Computed values

* intermetallic Mn₂FeNi (space group Pmm2), 6 GPa: PBEsol (remark: without LO-TO splitting) highest-frequency Γ mode without LO–TO splitting 350 cm⁻¹
* Cd5Se4Te (space group R-3m): HISS V/N 23.7 A^3/atom